Compound & System & Method & Remark & E$_{seg}$ at the most favorable segregation site, relative to a substitutional site in bulk Cu (negative if bound) [eV] \\
\hline
grain-boundary Ge in fcc Cu, S11 (113)[1$\bar{1}$0] symmetric tilt boundary & Γ = 1/0.85 atoms/nm² & r2SCAN & this method missed its lab check & -0.15 \\